DFT results

[r2SCAN molecular dynamics] amorphous HfO₂ with 6.7 OH per nm², then with OH replaced by F at 5.0 per nm², recoil ejection of HfF from the surface, outward-normal kick to the whole HfF group incl. shared ligands, 5 Hf-O and 1 F-Hf bonds to the surface, Hf 4.36 Å below the highest atom, 1.19 nm² cell, 0 K, one trajectory, 26.71 eV recoil, departing fragment = kicked atoms plus ligands that stayed on them, minus any that broke away (remark: may be off, as the trajectory didn't conserve energy well; a learned potential made the glass): magnetic moment within the departing fragment's atomic spheres (at 94.3 fs) = 0.00 μB, magnetic moment within the departing fragment's atomic spheres (at 112.3 fs) = 0.00 μB, magnetic moment within the departing fragment's atomic spheres (at 136.3 fs) = 0.00 μB, magnetic moment within the departing fragment's atomic spheres (at 157.3 fs) = 0.00 μB, magnetic moment within the departing fragment's atomic spheres (at 181.3 fs) = 0.00 μB, magnetic moment within the departing fragment's atomic spheres (at 211.3 fs) = 0.00 μB